DFT results

fluorinated m-ZrO₂(-111) with 18.0 F/nm², reaction Zr* + 4 F* + 3 Ga(NMe2)3(g) → Zr vacancy + ZrF(NMe2)3(g) + 3 GaF(NMe2)2(g) at a top Zr atom (originally bonded to 6 F; already out on the surface, 6.4 Å from its lattice site), with surface reconstruction, 1.33 nm² surface cell | rev-vdW-DF2//r2SCAN+rVV10 (remark: r2SCAN+rVV10 missed its lab check on which materials etch; the last uptake includes an O atom's return to its site; the surface has many rebuilt forms, and lower ones may exist; the surface is metastable, as it has a lower form) | overall reaction energy per atom removed 3.34 eV
HfF₄(100) carrying one additional HfF₄ formula unit, reaction Hf* + 4 F* + 4 C2H6(g) → Hf(C2H5)4(g) + 4 HF(g) at the added Hf atom (originally bonded to 6 F), 1.52 nm² surface cell | r2SCAN+rVV10 (remark: this method missed its lab check on which materials etch) | overall reaction energy per atom removed 12.27 eV